{"formula": "CdNi₂Nb₂O₉", "sg": "Cmc2₁", "xc": "PBE+U", "magnetic moment [μB per atom]": 0.14}
{"formula": "Re2CoSi", "sg": "F-43m", "case": "on the lattice of Mn2CoSi", "xc": "r2SCAN", "magnetic moment [μB per atom]": 0.48}